| formula | case | theory | remark | coverage-induced shift of the transition-state energy from its clean-surface value, both relative to the gas phase [eV] |
|---|---|---|---|---|
| reaction Ru(C2H5)Cp(CO)2* + H* → RuCp(CO)2* + C2H6* on Ru(0001) precovered with 10.1 H per nm² | slab cell with a surface area of 1.59 nm² | RPBE//rev-vdW-DF2 | the barrier may be too high, as the path starts above the reactants' lowest state; the search may have missed a lower arrangement of the layer; the clean surface's cell may differ in width | 0.44 |